{"formula": "hexagonal K2MnF6", "xc": "PBE", "calculated lowest direct bandgap [eV]": 2.73}
{"formula": "KClO4", "sg": "Pnma", "xc": "HSE06", "calculated lowest direct bandgap [eV]": 8.18, "experimental value": "band gap 6.0 eV (approximate value)"}